Simulation summary

formula & system & functional & remark & quadrupole coupling C_Q of ¹⁷O [MHz] & field-gradient asymmetry η \\
\hline
InGaZnO$_{4}$ in the amorphous state & O atom (neighbours Ga at 1.90 Å (which has 3 O), Ga at 1.94 Å (4 O), Zn at 2.12 Å (3 O), In at 2.27 Å (6 O); 2.58 Å from the defect) at an O vacancy holding two H (charge 0; as two H on metals; the missing O was bonded to 2 Ga and 1 Zn; nearest metals Ga at 1.7 Å, Ga at 1.9 Å, Zn at 2.0 Å, Zn at 3.8 Å and In at 3.9 Å) & HSE06 on r2SCAN geometries & such values missed their lab check; a learned potential made the glass & 4.25 & 0.79 \\